DFT results

Task: estimate the HSE06 result for rhombohedral HgPb3Se3Te (R3m, #160) (remark: without LO-TO splitting).
Answer: top optical phonon 170 cm⁻¹

Task: estimate the rVV10 result for Y2CBr2 (R-3m) (+3.6% shear strain between [11-20] and [0001]) (remark: without LO-TO splitting).
Answer: top optical phonon 488 cm⁻¹

Task: estimate the r²SCAN+D3(BJ) result for tetragonal AlLaLi2O4 (I-42m, #121) (under biaxial strain of +0.8% in the (110) plane) (remark: without LO-TO splitting).
Answer: top optical phonon 702 cm⁻¹

Q: What does r2SCAN give for hexagonal Hf2InN (P63/mmc, #194) (under biaxial strain of +3% in the (11-20) plane) (remark: without LO-TO splitting)?
A: The top optical phonon is 527 cm⁻¹.

Q: What does PET-MAD-S 1.6 (machine-learned potential) give for Ga2AlAsSb2 (P3m1) (remark: without LO-TO splitting)?
A: The top optical phonon is 358 cm⁻¹.

Task: estimate the PET-OMAD-S (machine-learned potential) result for hexagonal Al2RhTi (P-6m2, #187) (remark: without LO-TO splitting).
Answer: top optical phonon 361 cm⁻¹

Q: What does PBEsol give for Ta2NbWRu2 (Cmmm) (-3% uniaxial strain along [001]) (remark: without LO-TO splitting)?
A: The top optical phonon is 244 cm⁻¹.

Task: estimate the r2SCAN result for trigonal Pb2S3TeZn2 (P3m1, #156) (remark: without LO-TO splitting).
Answer: top optical phonon 298 cm⁻¹

Task: estimate the MACE-MPA-0 (machine-learned potential) result for Au5Ag (P4/mmm) (remark: without LO-TO splitting).
Answer: top optical phonon 136 cm⁻¹

Task: estimate the MACE-MPA-0 (machine-learned potential) result for orthorhombic ruthenium diboride ((100)-plane biaxial strain: +1%, cell clamped out of plane) (remark: without LO-TO splitting).
Answer: top optical phonon 657 cm⁻¹

Q: What does PBEsol give for hexagonal AsC2SbZr4 (P-6m2, #187) (remark: without LO-TO splitting)?
A: The top optical phonon is 538 cm⁻¹.

Task: estimate the PBEsol result for trigonal AlCsH6LiRb (P3m1, #156) (remark: without LO-TO splitting).
Answer: top optical phonon 1438 cm⁻¹

Task: estimate the r²SCAN+D3(BJ) result for rhombohedral NbSe6Ti2 (R-3, #148) (remark: without LO-TO splitting).
Answer: top optical phonon 315 cm⁻¹

Q: What does PBEsol give for trigonal AlAs2In3Sb2 (P3m1, #156) (remark: without LO-TO splitting)?
A: The top optical phonon is 328 cm⁻¹.

Task: estimate the LDA result for tetragonal Al2MgSe4 (I-42m, #121) (remark: without LO-TO splitting).
Answer: top optical phonon 416 cm⁻¹

Q: What does PBEsol give for orthorhombic HLiO3Y2 (Immm, #71) (remark: without LO-TO splitting)?
A: The top optical phonon is 1634 cm⁻¹.

Q: What does r2SCAN give for Hf4GeSn3 (P-43m) (on the lattice of Pb4GeSn3) (remark: without LO-TO splitting)?
A: The top optical phonon is 163 cm⁻¹.

Q: What does r2SCAN give for KGaO2 (Pna21) (remark: without LO-TO splitting)?
A: The top optical phonon is 789 cm⁻¹.

Q: What does PBEsol give for orthorhombic AgTeTl (Pnma, #62) (under biaxial strain of +0.8% in the (001) plane) (remark: without LO-TO splitting)?
A: The top optical phonon is 142 cm⁻¹.

Q: What does PET-OMat-S (machine-learned potential) give for rhombohedral Al2Co3Mo3 (R32, #155) (at a pressure of 12 GPa) (remark: without LO-TO splitting)?
A: The top optical phonon is 357 cm⁻¹.

Task: estimate the MACE-MPA-0 (machine-learned potential) result for Ba2Sr2InGa3Al4 (I4mm) (+1.5% shear strain between [110] and [001]) (remark: without LO-TO splitting).
Answer: top optical phonon 225 cm⁻¹

Q: What does PBEsol give for Rb2PbSb2 (Ibam) (remark: without LO-TO splitting)?
A: The top optical phonon is 149 cm⁻¹.

Task: estimate the PBEsol result for tetragonal HfSiTi (P4/nmm, #129) (under uniaxial strain of +2.4% in the [110] direction) (remark: without LO-TO splitting).
Answer: top optical phonon 364 cm⁻¹

Task: estimate the PBEsol result for monoclinic Ge4Si3Ti (Pm, #6) (remark: without LO-TO splitting).
Answer: top optical phonon 448 cm⁻¹